{"compound": "potassium magnesium zinc fluoride (K2MgZnF6)", "space_group": "I4/mmm", "system": "Na dopant on a K site, 1 in 6", "method": "PBE+D4", "substitution energy [eV]": 0.54}